The (110) face of schiavinatoite (BNbO4) (4.4 Å film) was studied in WC, where its E_surf equals 1.57 J/m2. Within DFT-LDA, the (100) face of tetragonal OSZr (P4/nmm, tetragonal) (14.4 Å film) (remark: doubtful: it includes the strain energy of another functional's geometry) is found to have an E_surf of 1.32 J/m2. Within DFT (PBEsol), the (11-20) face of AlInNSb (P3m1, trigonal) (3.9 Å film) is found to have an E_surf of 0.24 J/m2. Within SevenNet-0 (machine-learned potential), the (11-20) face of Cs2FI (R-3m, rhombohedral) (7.2 Å film) is found to have an E_surf of 0.11 J/m2. Within DFT (PBE), the (100) face of C54 Si2Ti (Fddd, orthorhombic) (4.8 Å film) is found to have an E_surf of 1.92 J/m2. The (110) surface of PbSn4Se5 (I4/mmm) (12.0 Å film) was studied in DFT (PBEsol) (remark: doubtful), where its E_surf equals 0.17 J/m2. The (100) face of SiSn (I-4m2, tetragonal) (13.4 Å film) was studied in RPBE (remark: doubtful: it includes the strain energy of another functional's geometry), where its E_surf equals 0.54 J/m2. Within DFT (PBEsol), the (110) face of Al4CuPt (Cmme, orthorhombic) (8.9 Å film) (remark: doubtful: it includes the strain energy of another functional's geometry) is found to have an E_surf of 1.32 J/m2. Within DFT-LDA, the (001) face of CoPdSi2 (P21, monoclinic) (9.2 Å film) (remark: doubtful: it includes the strain energy of another functional's geometry) is found to have an E_surf of 1.79 J/m2. Within PET-OMAD-S (machine-learned potential), the (110) face of AsIn2P (I-42d, tetragonal) (8.5 Å film) is found to have an E_surf of 0.60 J/m2. The (110) face of C3Hf2Ti (I4/mmm, tetragonal) (6.8 Å film) was studied in DFT (PBEsol), where its E_surf equals 1.90 J/m2. The (110) face of MnP-type NiSi (Pnma, orthorhombic) (5.6 Å film) was studied in vdW-DF2 (remark: doubtful: it includes the strain energy of another functional's geometry), where its E_surf equals 1.70 J/m2. The (11-20) surface of MgZnO2 (P3m1) (9.8 Å film) was studied in DFT (PBEsol), where its E_surf equals 1.25 J/m2. The (100) surface of rutile SnO2 (P42/mnm) (7.2 Å film) was studied in PBE+D3(BJ) (remark: doubtful: it includes the strain energy of another functional's geometry), where its E_surf equals 1.42 J/m2. Within PET-OMAD-S (machine-learned potential), the (11-20) face of As2MgSn (R3m, rhombohedral) (8.7 Å film) is found to have an E_surf of 0.51 J/m2. Within PET-OMAD-S (machine-learned potential), the (100) surface of PtCu6 (C2/m) (8.6 Å film) is found to have an E_surf of 1.76 J/m2.